Relaxed structures from a DFT study of H on Sb's site in Al8SbAs7 (F-43m)

They can include metastable forms and reference structures, such as a clean host or a free molecule. Learned potentials proposed many of the starting structures, and made any amorphous part.

A periodic cell (Al32As28HSb3, charge +1, atomic moments summing to 0.3 μB), relaxed in r2SCAN with forces of up to 0.10 eV/Å left:
64
Lattice="0 11.485 0 -11.485 0 0 0 0 11.485" pbc="T T T"
Sb -5.745 5.73 0.014
As -0.011 5.728 0.009
As -5.75 11.482 0.006
As -2.851 2.859 0.05
As -8.64 8.588 0.062
Al -10.201 1.549 1.274
Al -4.308 1.403 1.444
Al -1.372 9.968 1.371
Al -7.203 10.077 1.438
Al -7.244 4.224 1.513
Al -1.472 4.352 1.47
Al -10.07 7.122 1.471
Al -4.27 7.257 1.518
As -8.772 0.031 2.729
As -0.052 2.859 2.849
As -2.796 11.454 2.794
As -5.74 2.838 2.877
As -8.611 5.722 2.898
As -2.907 5.761 2.905
As -11.476 8.603 2.865
As -5.777 8.639 2.881
Al -7.302 1.474 4.201
Al -4.236 9.995 4.234
Al -1.446 1.403 4.306
Al -9.992 4.214 4.251
Al -4.33 4.293 4.329
Al -7.183 7.178 4.327
Al -1.519 7.256 4.268
Al -10.077 10.066 4.289
As -2.878 2.838 5.739
As -5.751 5.742 5.748
Sb -0.015 5.73 5.742
As -8.631 8.642 5.731
As -0.009 11.482 5.748
Sb -5.753 0.009 5.752
As -8.622 2.843 5.759
As -2.883 8.638 5.775
Al -10.071 1.418 7.191
Al -1.515 4.225 7.242
Al -7.171 4.297 7.169
Al -9.989 7.246 7.227
Al -4.329 7.178 7.181
Al -1.441 10.077 7.202
Al -4.203 1.474 7.3
Al -7.273 9.995 7.272
As -5.761 2.843 8.62
As -11.455 2.886 8.63
As -2.9 5.723 8.609
As -8.596 5.764 8.594
As -5.732 8.642 8.629
As -0.064 8.588 8.638
As -8.711 11.468 8.709
As -2.731 0.031 8.77
Al -4.254 4.215 9.99
Al -10.036 4.352 10.034
Al -7.228 7.246 9.987
Al -7.193 1.418 10.068
Al -1.473 7.122 10.069
Al -10.059 9.878 10.057
Al -4.291 10.067 10.075
Al -1.276 1.55 10.198
H -11.426 1.142 11.422
As -8.632 2.886 11.453
As -2.866 8.604 11.475

A periodic cell (Al32As28HSb3, charge +2), relaxed in HSE06:
64
Lattice="0 11.485 0 -11.485 0 0 0 0 11.485" pbc="T T T"
As -2.826 2.856 0.037
As -8.612 8.604 0.03
Al -10.19 1.509 1.276
Al -4.329 1.44 1.412
Al -10.065 7.123 1.412
Al -7.179 10.087 1.423
Al -7.262 4.217 1.49
Al -1.459 4.346 1.459
Al -4.284 7.227 1.504
Al -1.722 9.752 1.72
As -8.752 0.023 2.719
As -0.037 2.856 2.825
As -2.86 0.042 2.859
As -5.742 2.862 2.861
As -8.61 5.745 2.859
As -2.891 5.762 2.89
As -11.444 8.601 2.867
As -5.764 8.639 2.861
Al -7.291 1.483 4.179
Al -9.982 4.226 4.215
Al -1.413 1.441 4.327
Al -4.319 4.302 4.318
Al -7.17 7.173 4.301
Al -1.505 7.227 4.282
Al -4.261 9.988 4.26
Al -10.047 10.086 4.294
As -11.476 0.003 5.735
Sb -5.733 0.04 5.731
As -8.604 2.867 5.724
As -2.863 2.862 5.741
Sb 0.001 5.705 5.738
As -5.733 5.752 5.733
As -8.609 8.636 5.706
As -2.862 8.639 5.762
Al -10.052 1.444 7.141
Al -7.151 4.306 7.15
Al -9.969 7.23 7.193
Al -4.302 7.173 7.169
Al -7.208 9.986 7.207
Al -1.423 10.087 7.177
Al -4.181 1.484 7.289
Al -1.491 4.217 7.26
As -8.6 0.042 8.599
As -11.431 2.852 8.641
As -5.725 2.867 8.603
As -2.86 5.745 8.609
As -8.58 5.76 8.579
As -5.707 8.636 8.608
As -0.031 8.604 8.611
As -2.722 0.022 8.749
Al -9.767 9.781 9.766
Al -4.216 4.226 9.98
Al -10.014 4.342 10.013
Al -7.194 7.229 9.968
Al -4.296 10.085 10.046
Al -7.143 1.444 10.051
Al -1.413 7.124 10.064
Al -1.281 1.511 10.185
As -8.643 2.852 11.431
As -2.868 8.601 11.442
As -5.736 0.003 11.475
H -11.476 0.908 11.48
As -11.478 5.709 11.477
Sb -5.74 5.704 11.483

A periodic cell (Al32As28HSb3, charge +1, net moment 1 μB), relaxed in HSE06:
64
Lattice="0 11.485 0 -11.485 0 0 0 0 11.485" pbc="T T T"
As -2.836 2.853 0.042
Sb -5.732 5.724 0.006
As -8.619 8.59 0.049
Al -10.202 1.526 1.262
Al -4.297 1.408 1.442
Al -1.359 10.012 1.358
Al -7.184 10.084 1.427
Al -7.241 4.222 1.495
Al -1.459 4.349 1.457
Al -10.07 7.131 1.457
Al -4.258 7.255 1.502
As -8.76 0.029 2.717
As -0.044 2.853 2.834
As -11.477 8.612 2.848
As -2.799 11.459 2.797
As -5.735 2.848 2.865
As -8.603 5.728 2.876
As -2.895 5.76 2.893
As -5.764 8.639 2.868
Al -7.289 1.473 4.187
Al -9.987 4.218 4.23
Al -4.225 9.999 4.224
Al -1.444 1.409 4.295
Al -4.319 4.297 4.317
Al -7.172 7.178 4.31
Al -1.504 7.255 4.255
Al -10.065 10.061 4.271
Sb -5.736 0.012 5.734
As -2.867 2.848 5.733
As -8.61 2.851 5.737
As -5.738 5.746 5.736
Sb -0.008 5.724 5.73
As -8.616 8.642 5.715
As -11.481 11.483 5.727
As -2.869 8.639 5.762
Al -10.063 1.428 7.16
Al -1.497 4.222 7.239
Al -7.158 4.299 7.156
Al -9.976 7.239 7.205
Al -4.312 7.178 7.17
Al -7.244 9.995 7.242
Al -1.429 10.084 7.182
Al -4.188 1.473 7.287
As -11.442 2.871 8.629
As -5.739 2.851 8.608
As -2.878 5.729 8.601
As -8.585 5.76 8.584
As -5.716 8.642 8.614
As -0.051 8.589 8.617
As -8.666 0.011 8.664
As -2.718 0.029 8.758
Al -9.936 9.833 9.934
Al -4.232 4.218 9.985
Al -10.024 4.347 10.022
Al -7.207 7.239 9.974
Al -7.163 1.428 10.062
Al -1.459 7.131 10.068
Al -4.273 10.062 10.064
Al -1.263 1.527 10.2
H -11.409 1.108 11.406
As -8.631 2.871 11.44
As -11.483 5.726 11.481
As -2.85 8.613 11.475
As -5.729 11.483 11.48

A periodic cell (Al32As28HSb3), relaxed in HSE06:
64
Lattice="0 11.485 0 -11.485 0 0 0 0 11.485" pbc="T T T"
As -2.725 2.757 0.025
H -1.248 11.244 0.253
Al -10.072 1.307 1.088
Al -1.394 4.293 1.436
Al -10.064 7.237 1.401
Al -7.15 10.063 1.434
Al -1.655 10.097 1.4
Al -4.294 1.448 1.45
Al -7.248 4.258 1.497
Al -4.263 7.196 1.518
As -11.43 2.748 2.728
As -8.663 0.025 2.757
As -8.632 5.785 2.847
As -0.035 8.741 2.755
As -2.918 0.021 2.932
As -5.73 2.897 2.872
As -2.836 5.728 2.879
As -5.74 8.612 2.884
Al -7.25 1.503 4.213
Al -9.989 4.22 4.184
Al -1.465 7.283 4.213
Al -1.392 1.431 4.29
Al -4.28 4.309 4.329
Al -7.183 7.181 4.316
Al -4.263 9.979 4.301
Al -10.063 10.096 4.258
As -11.457 0.017 5.747
As -8.598 2.898 5.728
As -2.812 2.87 5.744
Sb -11.464 5.757 5.74
As -5.717 5.76 5.736
As -8.632 8.65 5.711
Sb -5.731 0.032 5.78
As -2.836 8.619 5.769
Al -10.032 1.475 7.182
Al -7.141 4.33 7.166
Al -4.28 7.168 7.187
Al -7.247 9.999 7.239
Al -1.393 10.062 7.204
Al -4.135 1.484 7.294
Al -1.436 4.211 7.286
Al -9.989 7.312 7.276
As -8.578 0.067 8.615
As -5.665 2.898 8.598
As -8.598 5.768 8.598
As -2.812 5.753 8.626
As -5.729 8.625 8.6
As -11.479 2.773 8.723
As -11.431 8.768 8.748
As -2.724 11.472 8.74
Al -7.1 1.47 10.027
Al -4.135 4.203 10.012
Al -10.032 4.314 10.021
Al -7.249 7.283 9.992
Al -4.294 10.047 10.049
Al -1.391 7.206 10.066
Al -10.068 10.403 10.187
Al -1.13 1.14 10.358
As -8.578 2.881 11.429
As -5.709 0.014 11.483
As -11.457 5.748 11.479
Sb -5.731 5.716 11.465
As -2.918 8.565 11.476
As -8.662 8.737 11.472

A periodic cell (Al32As28HSb3, charge -1, net moment 1 μB), relaxed in HSE06 with forces of up to 0.12 eV/Å left:
64
Lattice="0 11.485 0 -11.485 0 0 0 0 11.485" pbc="T T T"
As -8.631 2.799 0.002
As -2.872 2.881 0.009
As -11.459 5.746 0
Sb -5.751 5.763 0.01
As -8.627 8.682 0.027
As -2.818 8.665 0.002
Al -10.083 0.999 1.021
Al -1.319 10.245 1.242
Al -4.3 1.432 1.441
Al -1.383 4.264 1.425
Al -10.041 7.204 1.442
Al -7.259 4.214 1.488
Al -4.183 7.245 1.495
Al -7.126 10.019 1.465
As -11.414 2.655 2.652
As -0.008 8.687 2.798
As -8.628 11.457 2.801
As -2.821 11.483 2.82
As -5.734 2.869 2.878
As -8.62 5.734 2.868
As -2.815 5.717 2.867
As -5.696 8.585 2.899
Al -7.276 1.486 4.212
Al -10.011 4.151 4.155
Al -1.445 7.259 4.226
Al -4.184 9.988 4.24
Al -1.389 1.42 4.25
Al -4.283 4.308 4.306
Al -7.174 7.162 4.32
Al -10.041 10.041 4.28
As -11.459 0 5.736
As -8.636 2.859 5.746
As -2.817 2.866 5.71
As -5.723 5.74 5.743
As -8.619 8.614 5.748
Sb -5.749 11.474 5.721
Sb -11.442 5.73 5.753
As -2.815 8.617 5.768
Al -10.046 1.412 7.221
Al -4.224 1.507 7.209
Al -7.185 4.32 7.162
Al -4.284 7.178 7.175
Al -1.382 10.061 7.22
Al -1.456 4.206 7.278
Al -10.01 7.327 7.331
Al -7.259 9.996 7.269
As -5.718 2.897 8.587
As -8.635 5.737 8.623
As -2.817 5.774 8.617
As -5.734 8.607 8.614
As -2.87 11.475 8.605
As -0.026 2.762 8.721
As -8.63 11.481 8.685
As -11.414 8.829 8.827
Al -7.149 1.457 10.027
Al -4.225 4.276 9.976
Al -7.275 7.271 9.996
Al -10.046 4.262 10.07
Al -1.389 7.232 10.065
Al -4.299 10.043 10.052
Al -1.492 1.302 10.185
Al -10.082 10.457 10.48
H -1.248 0.076 11.418
As -5.731 0.001 11.482

A periodic cell (Al32As28HSb3, charge -2), relaxed in HSE06:
64
Lattice="0 11.485 0 -11.485 0 0 0 0 11.485" pbc="T T T"
H -10.263 0.307 0.32
Al -1.171 10.05 1.105
Al -9.871 1.445 1.418
Al -4.254 1.411 1.377
Al -1.442 4.267 1.351
Al -10.045 7.241 1.42
Al -7.244 10.036 1.404
Al -7.22 4.288 1.477
Al -4.265 7.249 1.465
As -2.748 11.422 2.697
As -11.478 2.802 2.771
As -5.719 2.862 2.826
As -2.872 5.719 2.82
As -5.772 8.624 2.849
As -0.023 8.637 2.849
As -8.601 0 2.922
As -8.625 5.765 2.858
Al -1.452 1.389 4.239
Al -10.012 4.244 4.213
Al -1.508 7.249 4.206
Al -4.221 10.029 4.156
Al -7.216 1.519 4.263
Al -4.326 4.319 4.277
Al -7.216 7.216 4.321
Al -10.109 10.06 4.32
As -8.631 2.892 5.739
As -2.882 2.865 5.682
As -5.776 5.756 5.72
Sb -0.004 5.789 5.737
As -2.92 8.61 5.697
Sb -5.764 11.456 5.744
As -0.042 0.02 5.755
As -8.656 8.66 5.776
Al -10.057 1.447 7.214
Al -4.283 1.511 7.209
Al -1.523 4.271 7.194
Al -7.223 4.361 7.183
Al -4.378 7.208 7.165
Al -1.508 10.039 7.172
Al -10.086 7.364 7.325
Al -7.376 10.097 7.338
As -2.927 0.014 8.587
As -5.789 2.886 8.595
As -0.036 2.913 8.578
As -2.925 5.748 8.575
As -8.664 5.816 8.627
As -5.824 8.65 8.611
As -0.077 8.788 8.744
As -8.865 11.459 8.8
Al -1.16 1.145 9.937
Al -7.256 1.417 10
Al -4.219 4.187 9.982
Al -10.111 4.351 10.028
Al -1.499 7.213 10.002
Al -4.358 10.065 10.035
Al -7.373 7.372 10.06
Al -10.973 10.691 10.571
As -2.735 2.72 11.377
As -8.605 2.945 11.443
Sb -5.756 5.773 11.425
As -5.789 0.022 11.474
As -0.036 5.794 11.469
As -2.911 8.633 11.457
As -8.847 8.834 11.451

A periodic cell (Al32As28HSb3, charge +2), relaxed in DD-RSH-CAM:
64
Lattice="0 11.485 0 -11.485 0 0 0 0 11.485" pbc="T T T"
As -2.825 2.855 0.037
Sb -5.74 5.703 -0.001
As -8.612 8.605 0.031
Al -10.196 1.504 1.27
Al -4.329 1.44 1.412
Al -10.065 7.123 1.412
Al -7.18 10.087 1.423
Al -7.264 4.215 1.49
Al -1.46 4.347 1.46
Al -4.284 7.228 1.504
Al -1.716 9.757 1.715
As -8.754 0.023 2.717
As -0.037 2.855 2.824
As -2.859 0.044 2.858
As -5.742 2.862 2.861
As -8.61 5.746 2.859
As -2.892 5.763 2.891
As -11.442 8.601 2.866
As -5.764 8.64 2.861
Al -7.292 1.483 4.177
Al -9.981 4.225 4.213
Al -1.413 1.441 4.328
Al -4.32 4.302 4.318
Al -7.169 7.173 4.301
Al -1.505 7.228 4.282
Al -4.26 9.988 4.258
Al -10.047 10.086 4.294
As -11.476 0.003 5.735
Sb -5.733 0.04 5.731
As -8.603 2.867 5.724
As -2.863 2.862 5.74
Sb 0.001 5.704 5.739
As -5.733 5.752 5.732
As -8.609 8.636 5.705
As -2.863 8.64 5.762
Al -10.052 1.444 7.141
Al -7.151 4.306 7.15
Al -9.968 7.231 7.194
Al -4.302 7.173 7.168
Al -7.209 9.985 7.208
Al -1.424 10.086 7.178
Al -4.179 1.484 7.29
Al -1.491 4.216 7.262
As -8.6 0.044 8.599
As -11.431 2.851 8.643
As -5.725 2.867 8.602
As -2.86 5.745 8.609
As -8.58 5.76 8.579
As -5.707 8.636 8.607
As -0.032 8.605 8.611
As -2.72 0.022 8.751
Al -9.773 9.787 9.772
Al -4.215 4.225 9.98
Al -10.013 4.342 10.013
Al -7.194 7.231 9.968
Al -4.296 10.085 10.046
Al -7.143 1.444 10.051
Al -1.413 7.124 10.064
Al -1.275 1.506 10.191
As -8.645 2.85 11.431
As -2.867 8.602 11.441
As -5.736 0.003 11.474
H -11.477 0.903 11.48
As -11.478 5.708 11.477

A periodic cell (Al32As28HSb3, charge +1, net moment 1 μB), relaxed in DD-RSH-CAM:
64
Lattice="0 11.485 0 -11.485 0 0 0 0 11.485" pbc="T T T"
As -2.834 2.852 0.042
Sb -5.731 5.724 0.006
As -8.62 8.59 0.049
Al -10.207 1.522 1.256
Al -4.298 1.409 1.441
Al -1.358 10.013 1.357
Al -7.184 10.083 1.427
Al -7.242 4.221 1.495
Al -1.46 4.349 1.458
Al -10.069 7.131 1.456
Al -4.256 7.257 1.503
As -8.762 0.029 2.715
As -0.044 2.852 2.832
As -11.475 8.614 2.846
As -2.797 11.46 2.795
As -5.735 2.848 2.865
As -8.603 5.729 2.876
As -2.895 5.761 2.893
As -5.764 8.639 2.868
Al -7.29 1.473 4.185
Al -9.987 4.217 4.229
Al -4.224 9.999 4.222
Al -1.443 1.409 4.296
Al -4.319 4.297 4.317
Al -7.172 7.177 4.31
Al -1.504 7.256 4.254
Al -10.064 10.062 4.272
Sb -5.736 0.012 5.734
As -2.868 2.848 5.733
As -8.609 2.851 5.737
As -5.738 5.747 5.736
Sb -0.008 5.724 5.729
As -8.615 8.642 5.715
As -11.481 11.483 5.728
As -2.869 8.639 5.762
Al -10.063 1.428 7.161
Al -1.497 4.221 7.24
Al -7.158 4.299 7.156
Al -9.976 7.24 7.206
Al -4.312 7.178 7.17
Al -7.246 9.996 7.244
Al -1.429 10.083 7.182
Al -4.187 1.473 7.289
As -11.442 2.87 8.63
As -5.739 2.851 8.608
As -2.878 5.729 8.601
As -8.585 5.761 8.583
As -5.716 8.643 8.613
As -0.051 8.59 8.618
As -8.668 0.01 8.666
As -2.716 0.028 8.76
Al -9.947 9.841 9.945
Al -4.231 4.216 9.985
Al -10.024 4.347 10.022
Al -7.208 7.24 9.974
Al -7.163 1.427 10.061
Al -1.458 7.131 10.067
Al -4.274 10.062 10.063
Al -1.258 1.522 10.204
H -11.409 1.106 11.406
As -8.632 2.869 11.44
As -11.483 5.726 11.481
As -2.848 8.614 11.473
As -5.73 11.483 11.479

A periodic cell (Al32As28HSb3), relaxed in DD-RSH-CAM:
64
Lattice="0 11.485 0 -11.485 0 0 0 0 11.485" pbc="T T T"
As -2.723 2.755 0.025
H -1.243 11.246 0.251
Al -10.075 1.306 1.089
Al -1.394 4.293 1.436
Al -10.064 7.237 1.401
Al -7.149 10.063 1.434
Al -1.651 10.102 1.395
Al -4.295 1.449 1.451
Al -7.25 4.257 1.497
Al -4.261 7.197 1.518
As -11.431 2.748 2.728
As -8.664 0.025 2.757
As -8.632 5.785 2.847
As -0.034 8.744 2.753
As -2.916 0.021 2.931
As -5.731 2.897 2.873
As -2.836 5.728 2.879
As -5.74 8.612 2.884
Al -7.251 1.504 4.212
Al -9.989 4.219 4.184
Al -1.465 7.286 4.211
Al -1.392 1.431 4.29
Al -4.28 4.309 4.329
Al -7.183 7.181 4.316
Al -4.262 9.979 4.3
Al -10.063 10.096 4.258
As -11.457 0.017 5.747
As -8.598 2.898 5.729
As -2.812 2.87 5.744
Sb -11.465 5.757 5.739
As -5.717 5.761 5.736
As -8.632 8.65 5.711
Sb -5.731 0.032 5.78
As -2.836 8.619 5.769
Al -10.033 1.475 7.183
Al -7.141 4.329 7.166
Al -4.28 7.168 7.187
Al -7.249 9.999 7.239
Al -1.393 10.062 7.204
Al -4.133 1.484 7.295
Al -1.436 4.21 7.287
Al -9.988 7.312 7.276
As -8.579 0.067 8.616
As -5.666 2.898 8.598
As -8.598 5.767 8.598
As -2.813 5.753 8.626
As -5.73 8.624 8.599
As -11.481 2.771 8.725
As -11.431 8.768 8.748
As -2.723 11.472 8.742
Al -7.1 1.47 10.027
Al -4.133 4.202 10.012
Al -10.033 4.314 10.021
Al -7.25 7.283 9.992
Al -4.294 10.047 10.048
Al -1.392 7.206 10.066
Al -10.071 10.402 10.188
Al -1.129 1.136 10.362
As -8.579 2.88 11.43
As -5.709 0.013 11.484
As -11.457 5.748 11.48
Sb -5.731 5.716 11.465
As -2.916 8.566 11.475
As -8.662 8.738 11.472

A periodic cell (Al32As28HSb3, charge -1, net moment 1 μB), relaxed in DD-RSH-CAM with forces of up to 0.12 eV/Å left:
64
Lattice="0 11.485 0 -11.485 0 0 0 0 11.485" pbc="T T T"
As -8.633 2.797 0.004
As -2.869 2.879 0.008
As -11.459 5.746 0
Sb -5.751 5.764 0.011
As -8.629 8.685 0.026
As -2.816 8.667 0.002
Al -10.089 1 1.02
Al -1.317 10.251 1.236
Al -4.3 1.432 1.441
Al -1.383 4.264 1.425
Al -10.042 7.205 1.442
Al -7.26 4.213 1.489
Al -4.181 7.246 1.495
Al -7.125 10.018 1.466
As -11.413 2.655 2.652
As -0.01 8.692 2.792
As -8.631 11.458 2.798
As -2.818 11.483 2.818
As -5.734 2.869 2.878
As -8.621 5.734 2.868
As -2.813 5.718 2.868
As -5.694 8.585 2.899
Al -7.277 1.486 4.212
Al -10.012 4.151 4.155
Al -1.444 7.261 4.223
Al -4.182 9.989 4.239
Al -1.389 1.42 4.251
Al -4.283 4.308 4.306
Al -7.174 7.162 4.32
Al -10.041 10.041 4.279
As -11.459 0 5.736
As -8.638 2.859 5.747
As -2.816 2.867 5.711
As -5.722 5.741 5.743
As -8.62 8.614 5.748
Sb -5.75 11.474 5.721
Sb -11.443 5.73 5.753
As -2.813 8.617 5.768
Al -10.047 1.412 7.223
Al -4.222 1.507 7.21
Al -7.186 4.32 7.162
Al -4.283 7.178 7.175
Al -1.381 10.06 7.22
Al -1.454 4.204 7.28
Al -10.01 7.327 7.331
Al -7.26 9.995 7.269
As -5.717 2.897 8.587
As -8.636 5.736 8.624
As -2.816 5.774 8.616
As -5.734 8.607 8.614
As -2.867 11.476 8.608
As -0.029 2.758 8.726
As -8.632 11.48 8.687
As -11.414 8.829 8.827
Al -7.15 1.457 10.027
Al -4.224 4.276 9.976
Al -7.277 7.272 9.996
Al -10.047 4.261 10.07
Al -1.388 7.231 10.065
Al -4.299 10.043 10.052
Al -1.485 1.294 10.194
Al -10.088 10.457 10.479
H -1.247 0.073 11.421
As -5.731 0.001 11.482

A periodic cell (Al32As28HSb3, charge -2), relaxed in DD-RSH-CAM:
64
Lattice="0 11.485 0 -11.485 0 0 0 0 11.485" pbc="T T T"
H -10.265 0.303 0.319
Al -1.169 10.059 1.103
Al -9.876 1.439 1.412
Al -4.255 1.412 1.378
Al -1.442 4.267 1.351
Al -10.046 7.241 1.42
Al -7.244 10.037 1.405
Al -7.221 4.287 1.477
Al -4.263 7.25 1.465
As -2.747 11.423 2.695
As -11.478 2.8 2.769
As -5.719 2.862 2.826
As -2.871 5.719 2.82
As -5.772 8.624 2.849
As -0.025 8.641 2.846
As -8.603 0.001 2.921
As -8.625 5.766 2.858
Al -1.452 1.389 4.239
Al -10.012 4.242 4.211
Al -1.508 7.249 4.205
Al -4.22 10.029 4.155
Al -7.217 1.519 4.262
Al -4.326 4.319 4.277
Al -7.217 7.216 4.321
Al -10.109 10.06 4.32
As -8.632 2.892 5.74
As -2.882 2.865 5.682
As -5.776 5.756 5.72
Sb -0.003 5.789 5.737
As -2.92 8.61 5.697
Sb -5.764 11.455 5.744
As -0.043 0.02 5.755
As -8.656 8.66 5.775
Al -10.059 1.447 7.214
Al -4.282 1.511 7.21
Al -1.523 4.27 7.195
Al -7.223 4.361 7.183
Al -4.378 7.208 7.164
Al -1.508 10.039 7.172
Al -10.086 7.365 7.326
Al -7.377 10.097 7.339
As -2.925 0.015 8.59
As -5.79 2.885 8.595
As -0.039 2.91 8.581
As -2.925 5.749 8.575
As -8.664 5.816 8.628
As -5.824 8.65 8.611
As -0.075 8.79 8.746
As -8.867 11.458 8.802
Al -1.158 1.141 9.945
Al -7.256 1.417 10.001
Al -4.218 4.186 9.981
Al -10.112 4.35 10.028
Al -1.499 7.213 10.003
Al -4.358 10.065 10.035
Al -7.375 7.373 10.059
Al -10.961 10.69 10.57
As -2.733 2.718 11.377
As -8.606 2.943 11.443
Sb -5.756 5.774 11.424
As -5.789 0.022 11.474
As -0.036 5.794 11.469
As -2.908 8.636 11.458
As -8.85 8.837 11.451

A periodic cell (Al32As28HSb3, charge +1, net moment 1 μB), relaxed in HSE06:
64
Lattice="0 11.485 0 -11.485 0 0 0 0 11.485" pbc="T T T"
Sb -5.742 5.732 0.018
As -0.013 5.727 0.015
As -5.745 11.481 0.013
As -2.847 2.857 0.053
As -8.639 8.588 0.069
Al -10.201 1.544 1.273
Al -1.363 9.975 1.365
Al -7.2 10.08 1.445
Al -4.302 1.405 1.452
Al -7.241 4.227 1.515
Al -1.472 4.348 1.474
Al -10.069 7.118 1.478
Al -4.266 7.261 1.52
As -8.77 0.033 2.731
As -0.051 2.857 2.849
As -2.794 11.454 2.797
As -5.74 2.842 2.881
As -8.609 5.72 2.904
As -2.906 5.762 2.908
As -11.473 8.606 2.865
As -5.776 8.639 2.887
Al -7.297 1.472 4.206
Al -4.231 10 4.233
Al -1.45 1.405 4.304
Al -9.997 4.213 4.256
Al -4.33 4.295 4.332
Al -7.183 7.178 4.333
Al -1.518 7.261 4.268
Al -10.074 10.067 4.29
As -2.879 2.843 5.742
Sb -0.016 5.732 5.744
As -8.63 8.645 5.735
As -0.011 11.481 5.747
Sb -5.751 0.005 5.753
As -8.622 2.843 5.761
As -5.752 5.742 5.754
As -2.885 8.639 5.778
Al -10.074 1.418 7.186
Al -1.513 4.227 7.243
Al -7.172 4.297 7.174
Al -9.991 7.245 7.226
Al -4.331 7.179 7.185
Al -1.443 10.08 7.202
Al -4.204 1.472 7.299
Al -7.267 9.999 7.27
As -5.759 2.843 8.624
As -11.449 2.885 8.634
As -2.902 5.72 8.612
As -8.596 5.768 8.598
As -5.733 8.645 8.632
As -0.067 8.588 8.641
As -8.7 11.481 8.702
As -2.729 0.034 8.772
Al -4.254 4.213 9.999
Al -10.035 4.36 10.036
Al -7.224 7.245 9.993
Al -10.016 9.862 10.017
Al -7.184 1.418 10.075
Al -1.476 7.118 10.071
Al -4.288 10.067 10.076
Al -1.271 1.544 10.203
H -11.425 1.11 11.426
As -8.633 2.885 11.451
As -2.862 8.606 11.475

A periodic cell (Al32As28HSb3, charge +1, net moment 1 μB), relaxed in DD-RSH-CAM:
64
Lattice="0 11.485 0 -11.485 0 0 0 0 11.485" pbc="T T T"
Sb -5.745 5.727 0.015
As -0.015 5.727 0.017
As -5.743 11.481 0.016
As -2.847 2.854 0.054
As -8.636 8.591 0.068
Al -10.211 1.532 1.27
Al -1.356 9.987 1.359
Al -7.199 10.08 1.446
Al -4.303 1.406 1.455
Al -7.247 4.224 1.514
Al -1.473 4.347 1.475
Al -10.072 7.123 1.475
Al -4.27 7.259 1.518
As -8.772 0.033 2.73
As -0.052 2.854 2.849
As -2.795 11.453 2.797
As -5.742 2.846 2.881
As -8.611 5.724 2.9
As -2.906 5.765 2.908
As -11.476 8.608 2.864
As -5.775 8.639 2.887
Al -7.3 1.474 4.203
Al -4.233 10.004 4.235
Al -1.454 1.406 4.305
Al -9.997 4.212 4.252
Al -4.329 4.297 4.331
Al -7.183 7.178 4.332
Al -1.515 7.258 4.272
Al -10.075 10.067 4.29
As -2.879 2.846 5.744
Sb -0.013 5.728 5.747
As -8.629 8.646 5.733
As -0.014 11.481 5.745
Sb -5.754 0.01 5.756
As -8.622 2.845 5.761
As -5.751 5.742 5.754
As -2.885 8.639 5.777
Al -10.075 1.418 7.182
Al -1.512 4.225 7.248
Al -7.173 4.298 7.175
Al -9.989 7.246 7.226
Al -4.329 7.178 7.185
Al -1.444 10.08 7.201
Al -4.201 1.474 7.302
Al -7.267 9.998 7.269
As -5.759 2.845 8.624
As -11.448 2.878 8.64
As -2.898 5.724 8.614
As -8.598 5.766 8.6
As -5.73 8.646 8.631
As -0.066 8.59 8.638
As -8.697 0 8.699
As -2.728 0.033 8.774
Al -4.25 4.212 9.999
Al -10.037 4.358 10.039
Al -7.223 7.246 9.991
Al -10.006 9.863 10.008
Al -7.18 1.418 10.077
Al -1.473 7.123 10.074
Al -4.287 10.067 10.077
Al -1.268 1.533 10.212
H -11.428 1.105 11.429
As -8.639 2.877 11.45
As -2.862 8.608 11.479
